Zn4SeS3 (P-43m), N on S's site, an ordered alloy | DD-RSH-CAM | dNN(N–Zn) at q = 0: 2.03 Å | magnitude of the N displacement from its lattice site for defect charge 0: 0.06 Å | dNN(N–Zn) at q = -1: 1.95 Å | magnitude of the N displacement from its lattice site for defect charge -1: 0.00 Å